Computed values

crystal & space group & method & ΔE$_{mix}$ vs. P4/mmm MnAl and P4/mmm MnZn [meV atom⁻¹] \\
\hline
Mn2AlZn & P4/mmm & MACE-MPA-0 (machine-learned potential) & -2.348 \\